Computed values

Crystal; Space group; Functional; Density of states within about 0.2 eV of the Fermi energy [states/eV per atom]
Mo1 S1 Se1; #11; rVV10; 0.290